Crystal  Case  Functional  Remark  Closest H···Al contact, H of the molecule to Al of the surface [Å]  q_Bader of the adsorbed molecule [e]
non-crystalline Al₂O₃ with 7.2 surface OH groups per square nanometer  H2 adsorbed on a full inhibitor layer of chlorotrimethylsilane (bound by SiMe3Cl + H* → SiC3H9* + HCl; 2.7 per nm²), surface cell area 1.11 nm²  r2SCAN+rVV10  one patch of a glass that a learned potential made; the slab has a lower form  2.80  -0.01